First-principles data

When a surface In atom (bonded to 5 O, and to N of the adsorbate; 1.3 Å below the adsorbate-free surface's top heavy atom; one of 2 alike) beside the adsorbed product of the step OH* + NH3 → NH2* + H2O on bixbyite-phase In2O3(111) after hydroxylation, with 3.4 OH/nm² in bridging positions (adsorbate coverage of 0.56 per nm²) is calculated with HSE06 ΔSCF on r²SCAN+rVV10 geometries (remark: the product may have lower forms), the In 3d5/2 chemical shift referenced to the substrate's own In 3d5/2 line is 0.14 eV.